Task: estimate the DFT (PBEsol) result for the Hf-Zn compound HfZn (P4/nmm, #129).
Answer: average volume per atom 17.6 Å³/atom

Q: What does r2SCAN+D3(BJ) give for Rb2SrCd2S4 (C2/m)?
A: The E$_{form}$ is -1.45 eV/atom.

Q: What does HSE06 hybrid DFT give for GeSi$_3$ (Pmmn, #59) ((001)-plane biaxial strain: +1.5%)?
A: The theoretical bandgap energy is 0.88 eV.

Q: What does r2SCAN meta-GGA give for AlAsN$_2$Zr$_4$ (P$\bar{6}$m2, #187) (with the lattice vectors of Ti$_4$AlAsN$_2$)?
A: The mean nearest-neighbour distance is 2.275 Å and the ⟨d$_{NN}$⟩ (Zr site, 3-fold coordination) is 2.159 Å.

Q: What does r2SCAN meta-GGA give for 2H-barium nickelate (P6$_3$/mmc, #194) ((0001)-plane biaxial strain: +3%)?
A: The theoretical lowest direct bandgap is 1.798 eV.

Task: estimate the PBEsol+D3(BJ) result for Al$_2$In$_2$S$_3$Te$_3$ (Cm, #8) (remark: doubtful: it includes the strain energy of another functional's geometry).
Answer: ΔE$_{mix}$ vs. C2/m InAlS$_3$ and C2/m InAlTe$_3$ 26.40 meV per atom

Q: What does optB88-vdW give for Ba$_2$O$_6$SbSc (Fm$\bar{3}$m, #225) ((001)-plane biaxial strain: +1.5%)?
A: The energy relative to the unstrained structure is 5.492 meV per atom and the mean biaxial stress (tension positive) is 3.946 GPa.

Task: estimate the r2SCAN meta-GGA result for NiAs-type PtSn (P6$_3$/mmc, #194) ((0001)-plane biaxial strain: +0.75%) (remark: without LO-TO splitting).
Answer: highest phonon wavenumber at q = 0 (without LO–TO splitting) 189 cm⁻¹

Task: estimate the DFT (PBEsol) result for the indium iron chloride InFeCl$_6$ (P$\bar{1}$, #2).
Answer: E$_{form}$ -0.89 eV/atom

Q: What does DFT (PBEsol) give for orthorhombic lanthanum scandate?
A: The total (electronic + ionic) dielectric constant is 31.3.
Experiment gives LaScO3 (Pnma) a static permittivity of 30 (298 K).

Task: estimate the r2SCAN+SOC result for the strontium iridium copper carbide Sr$_2$IrCuC (P4/mmm, #123).
Answer: density of states within about 0.2 eV of the Fermi energy 0.336 states/eV per atom

Q: What does HSE06 hybrid DFT give for Ir2CuAl (P4mm) (on the lattice of Ag2CuAl)?
A: The density of states within about 0.2 eV of the Fermi energy is 0.596 states/eV per atom and the average electron speed at the Fermi level is 4.287 10⁵ m/s.